compound	system	theory	shortest O–W distance between the molecule and the surface (O in the molecule, W in the surface) [Å]	Δz of the precursor's Mo from the undisturbed layer's top heavy atom, positive above it [Å]	net Bader charge of the adsorbed molecule [e]
clean W(110)	bis(acetylacetonato)dioxomolybdenum adsorbed on a full inhibitor layer of acetylacetone (enol) (bound by Hacac → C5H7O2* + ½ H2; 2.7 per nm²), less one molecule per cell,, 1.48 nm² supercell	r²SCAN+rVV10	2.03	-0.8	-2.07